First-principles data

## monoclinic Pb4Sn3S5Se2 (space group Cm), neutral Li at an interstitial site (Li_i), 42-atom supercell, referenced to the pure elements
PBEsol results
remark: doubtful
defect formation energy: -0.4 eV

## trigonal Ga2BP3 (space group P3m1), neutral B vacancy (V_B) (site 2 of 2), 48-atom supercell, referenced to the pure elements
MS1 results
remark: doubtful: it includes the strain energy of another functional's geometry
defect formation energy: 2.4 eV

## monoclinic In8Te3Se2S3 (space group Cm), neutral Te vacancy (V_Te) (site 1 of 3), 48-atom supercell, referenced to the pure elements
optB88-vdW results
remark: doubtful: it includes the strain energy of another functional's geometry
defect formation energy: 0.6 eV

## monoclinic Ba4Se2IBr (space group P2/m), neutral H at an interstitial site (H_i), 32-atom supercell, referenced to the pure elements
HSE06 results
remark: doubtful: it includes the strain energy of another functional's geometry
defect formation energy: -0.6 eV